Calculated properties

| crystal | case | method | remark | result |
|---|---|---|---|---|
| H at an O vacancy site in amorphous In Si oxide with In and Si in the atomic ratio 5:1 | H bound to a pair of In atoms at distances of 1.93 and 1.99 Å, q = 0, no O closer to H than the one at 2.57 Å | r²SCAN | a learned potential made the glass | Bader charge of H -0.44 e |
| one hydrogen atom introduced into the amorphous Ru37Ta37N26 structure | in one cell, at the most stable site, with nearby atoms Ta 1.88, Ta 2.00, N 2.40 Å away | r²SCAN | a learned potential made the glass | Bader charge of H -0.51 e; rough partial volume of H 0.2 Å³; largest displacement of a host atom (one of Ta) 0.37 Å |
| H at an O vacancy site in amorphous In Ga oxide with In and Ga in the atomic ratio 1:5 | charge: 0, H–Ga bond: 1.63 Å, H–In bond: 2.36 Å, nearest O to H: 2.60 Å | r²SCAN | a learned potential made the glass | Bader charge of H -0.49 e |